Relaxed structures from a DFT study of the gas-phase ligand exchange TiH3Cl + AlH3 → TiH4 + AlH2Cl

They can include metastable forms and fragments. Learned potentials proposed many of the starting structures.

The reactants' complex (1 Al, 1 Cl, 6 H and 1 Ti atoms, singlet), relaxed in ωB97X-D3(BJ):
9
pbc="F F F"
Ti 0.161 0.847 0.454
Cl 1.806 1.905 1.451
H -0.397 1.801 -0.806
H -1.285 -0.135 -0.449
H -1.096 0.67 1.548
Al -0.158 -1.318 -0.68
H 0.324 -0.994 0.902
H 0.905 -0.062 -1.043
H -0.259 -2.714 -1.379
